First-principles data

When Cs2VCl5Br (space group I4mm) is calculated with vdW-DF2, the net magnetic moment is 0.1 μB/atom.